Calculated properties

| formula | symmetry | system | theory | electronic density of states near the Fermi level (within about 0.4 eV) [states/eV per atom] |
|---|---|---|---|---|
| La2WMoC3 | Cm | B substituting for C (next to 1 Mo and 1 W), 6.67% B | HSE12 | 0.294 |
| Ti4Rh3 | R-3 | neutral C interstitial, 28-atom cell | DFT-PBEsol | 0.964 |